Computed values

Q: What does DFT (r2SCAN) give for Ga₃NiY₆Ge₂ in P2₁/m (remark: the magnetic order is undecided)?
A: The net magnetization is 0.12 μB per atom.

Q: What does DFT (r2SCAN) give for MnMoNbZr₃Ge₃ in Imm2?
A: The modulus of rigidity (G) is 74 GPa and the Young's modulus is 189 GPa.

Task: estimate the DFT (r2SCAN) result for BeZnS₂ in Pna2₁.
Answer: net magnetization 0.00 μB per atom

Q: What does DFT (r2SCAN) give for V4Al2CN in P-3m1?
A: The heat of formation is -0.74 eV/atom.

Task: estimate the an estimate of Ce³⁺'s light (r2SCAN+U ΔSCF and a learned potential's force constants, scaled to measurement) result for Al₅La₃SiO₁₄ in P3.
Answer: estimated photon energy of 5d → 4f emission from trivalent cerium 3.07 eV

Task: estimate the DFT (r2SCAN) result for KTlZrF8 in C2/c.
Answer: energy gain upon hole self-trapping 1.72 eV and self-trapped hole level depth 3.76 eV

Task: estimate the HSEsol result for CaCdIn(OH)S3 in R-3m.
Answer: heat of formation -1.27 eV/atom

Task: estimate the EOM-CCSD result for NaLiO in Pnma.
Answer: F-centre mean absorption energy ⟨E_abs⟩ (EOM-CCSD) 4.61 eV, photon energy hν of the lowest F-centre band component (EOM-CCSD) 4.31 eV and F-center band splitting (EOM-CCSD) 0.51 eV